Task: estimate the PBEsol+U+V result for LiCa6Co(SeO3)8 (I-4) (element: Co).
Answer: mean U by linear response 7.19 eV, mean V to the ligands by linear response 1.51 eV and d share of the valence-band top by PBEsol+U+V 0.00 %

Q: What does r²SCAN give for TiVO4 (P42/m) (remark: the magnetic order is undecided)?
A: The largest atomic moment is 0.84 μB, the magnetisation is 0.16 T and the lead of parallel spins over the best other order is 0.0 meV per magnetic atom.

Task: estimate the derived from HSE06, and from the study of doping limits (r2SCAN, against HSE06's band edges) result for ZnSc4Ga2GeS12 (P21).
Answer: span between the two doping limits 0.71 eV

Task: estimate the r²SCAN result for the (001) surface of AlIrTa2O8 (P2).
Answer: surface energy 2.15 J/m²

Q: What does r²SCAN give for Sc6Nb21C26 (Fm-3m)?
A: The formation energy is -0.71 eV per atom.

Task: estimate the r²SCAN result for Sc2TiO5 (Cmc21).
Answer: density 3.63 g/cm³, energy above competing phases -6 meV/atom and cohesive energy 7.02 eV/atom

Q: What does r²SCAN give for Ta3MoNi2N (Fd-3m)?
A: The volume is 13.3 Å³ per atom.

Experimentally, BaTiO3 (Pm-3m) has a band gap of 3.41 eV (thermal gap from high-temperature equilibrium conductivity (above 600 C), conductivity minimum vs PO2).
Q: What does HSE give for cubic perovskite BaTiO3?
A: The calculated band gap is 3.22 eV.

Task: estimate the GGA-PBEsol result for HgZr4N3 (P63/mmc).
Answer: density 8.84 g/cm³, energy above competing phases 6 meV/atom and states at Fermi level 0.40 per eV per atom

Q: What does r2SCAN+rVV10 give for a neutral B vacancy in TiSi6(BH4)4F24 (C2) (B-rich)?
A: The formation energy is 0.62 eV.

Task: estimate the r²SCAN result for Rb2CaTeO4F2 (I4/mmm).
Answer: volume 15.5 Å³ per atom

Task: estimate the r²SCAN result for Ba2La5As3S4 (R-3m).
Answer: net magnetic moment 0.00 μB per atom